Calculated properties

With r2SCAN+rVV10, we obtain for the reaction aniline → NHPh* + H* (by N-H scission, opening one of the surface's Si-N bonds) on amorphous Si₃N₄ bearing 4.3 fluorine atoms and 4.3 NH groups per square nanometer (1.16 nm² cell) (remark: its edge-sharing tetrahedra may be unusually reactive; one patch of a glass that a learned potential made; the slab has a lower form) a length of the new H-N bond in the product of 1.02 Å and a length of the new N-Si bond in the product of 1.71 Å.
With r2SCAN+rVV10, we obtain for the reaction HexSH → C6H13S* + H* (by S-H scission, with the H going to the surface's N; HexSH = hexanethiol) on bare (100) face of TiN (1.16 nm² cell) a length of the new H-N bond in the product of 1.05 Å.
With r2SCAN+rVV10, we obtain for the reaction BuSH → SBu* + H* (by S-H scission, opening one of the surface's Si-N bonds; BuSH = butanethiol) on a-Si₂N₂O (NH₂: 1.7 nm⁻², OH: 3.4 nm⁻², NH: 3.4 nm⁻²) (1.18 nm² cell) (remark: its edge-sharing tetrahedra may be unusually reactive; one patch of a glass that a learned potential made; the slab has a lower form) a length of the new H-N bond in the product of 1.01 Å and a length of the new S-Si bond in the product of 2.13 Å.